First-principles data

Ca2Pd4Ge3As [P-4m2] was studied in DFT-r2SCAN, where its formation energy equals -0.71 eV per atom.
Within DFT-r2SCAN, BaNiPu2S4 [Cmcm] is found to have a band centre from the Fermi level (filled shells, Pu 5f) of -1.23 eV, an electrons per atom (filled shells, S 3p) of 4.7 and a band centre from the Fermi level (filled shells, S 3p) of -4.32 eV.
Within DFT-r2SCAN, Li4(BH4)(NH2)3 [I2_13] is found to have an electron effective mass of 0.64 electron masses.
Ca2ZnSb2 [Ibam] was studied in r2SCAN+rVV10, where its elastic constant (C11) equals 72.0 GPa, its elastic constant (C12) equals 36.4 GPa, its elastic constant (C13) equals 31.7 GPa, its elastic constant (C22) equals 83.0 GPa, its elastic constant (C23) equals 24.8 GPa and its elastic constant (C33) equals 76.6 GPa.
Within r2SCAN+rVV10, CuPdTe4 [P2/m] is found to have a reflectance (450 nm) of 55 %, a reflectance (550 nm) of 56 %, a reflectance (633 nm) of 58 % and a reflectance (650 nm) of 58 %.
Ag3As [I4/mmm] was studied in DFT-r2SCAN, where its unscreened plasma energy of free electrons equals 4.76 eV, its lowest plasmon equals 10.67 eV, its plasmonic quality −ε1/ε2 at 633 nm equals 0.14, its sunlight absorbed by an opaque piece equals 39 %, its daylight through a 10 nm film equals 25 % and its width of hyperbolic range equals 0.00 eV.
Rb2Ni3InF12 [R-3m] was studied in r2SCAN+U, where its states at the Fermi level equals 0.024 per eV per atom.
ScHf2Pd3 [Imma] was studied in DFT-r2SCAN, where its unscreened plasma energy of free electrons equals 4.07 eV, its least unscreened plasma energy over polarisations equals 3.60 eV, its lowest plasmon equals 11.56 eV, its plasmonic quality −ε1/ε2 at 633 nm equals 0.58, its sunlight absorbed by an opaque piece equals 40 % and its daylight through a 10 nm film equals 50 %.
CeZn11 [I4_1/amd] was studied in DFT-r2SCAN, where its permittivity at 633 nm (ε1) equals -8.3 and its permittivity at 633 nm (ε2) equals 38.
Within DFT-r2SCAN, BiPdSbO6 [P-31c] is found to have a nearest neighbours (Sb–O) of 1.99 Å, a nearest neighbours (Pd–O) of 2.00 Å and a nearest neighbours (Bi–O) of 2.37 Å.
Y4Ru2Cu [R-3m] was studied in DFT-r2SCAN, where its formation energy equals -0.28 eV per atom.
Within DFT-r2SCAN, Mg3ZnO4 [R-3m] is found to have an electron mass (in the ab plane) of 0.36 m_e and an electron mass (along c) of 0.42 m_e.
CePdGa5 [P4/mmm] was studied in DFT-r2SCAN, where its mean Bader basin volume (Ce) equals 19.7 Å³, its mean Bader basin volume (Pd) equals 19.9 Å³ and its mean Bader basin volume (Ga) equals 18.6 Å³.
Within r2SCAN with spin–orbit coupling, Sr2PbUS6 [R3] is found to have a valence spin splitting of 8 meV, a valence spin splitting coefficient α of 0.20 eV Å, a conduction spin splitting of 53 meV and a conduction spin splitting coefficient α of 0.23 eV Å.
MgPd4Bi [C2/m] was studied in DFT-r2SCAN, where its field gradient Vzz (Mg) equals 1.20 ×10²¹ V/m², its field gradient's asymmetry (Mg) equals 0.37, its quadrupole coupling size (Mg) equals 5.78 MHz, its highest NQR line (Mg) equals 1.69 MHz, its field gradient Vzz (Bi) equals 5.63 ×10²¹ V/m² and its field gradient's asymmetry (Bi) equals 0.54.
CuZn2IrO6 [P2_1/c] was studied in DFT-r2SCAN, where its gap slope with pressure equals -1.9 meV/GPa, its calculated gap slope with log volume equals 0.26 eV, its calculated least direct gap slope with log volume equals 0.58 eV, its log moment slope with log volume equals 0.68 and its hydrostatic bulk modulus equals 138 GPa.